Calculated properties

When a substitutional platinum impurity at the silicon site (Pt_Si) in α-quartz SiO₂ (charge +1, spin 1/2, about C2 symmetry, nucleus: O with 2 Si at 1.60 to 1.61 Å, 4.27 Å from the atom with the most spin, mean of 2 alike) is calculated with DD-PBE0 on HSE06 geometries (remark: the ground state is unsure), the isotropic ¹⁷O hyperfine coupling a is -4.69 MHz, the axial ¹⁷O hyperfine coupling b (A∥ = a + 2b) is -2.64 MHz, the quadrupole coupling eQVzz/h of ¹⁷O is -5.25 MHz and the net spin on the atom (in its Voronoi cell) is 0.013 electrons. We ran DD-PBE0 on HSE06 geometries on the chlorine–vacancy complex (Cl_O–V_O) in alpha-Al₂O₃ (charge 0, spin 1/2, about C1 symmetry, nucleus: O with 4 Al at 1.82 to 2.04 Å, 3.31 Å from the atom with the most spin) and found that its isotropic ¹⁷O hyperfine coupling a is -49.1 MHz, its axial ¹⁷O hyperfine coupling b (A∥ = a + 2b) is -5.19 MHz, its quadrupole coupling eQVzz/h of ¹⁷O is 2.79 MHz and its net spin on the atom (in its Voronoi cell) is 0.043 electrons. We ran HSE06 on the silicon–vacancy complex (Si_Hf–V_O) in baddeleyite-type HfO₂ (charge +1, spin 1/2, on the O site with 3 Hf at a mean 2.08 Å, about C1 symmetry, nucleus: O with 4 Hf at 2.16 to 2.29 Å, 5.89 Å from the atom with the most spin) (remark: this charge is never the stable one) and found that its isotropic ¹⁷O hyperfine coupling a is -19.5 MHz, its axial ¹⁷O hyperfine coupling b (A∥ = a + 2b) is -1.48 MHz, its quadrupole coupling eQVzz/h of ¹⁷O is -1.24 MHz, its field-gradient asymmetry η is 0.36, its net spin on the atom (in its Voronoi cell) is 0.013 electrons and its net s spin on the atom (in its PAW sphere) is 0.002 electrons.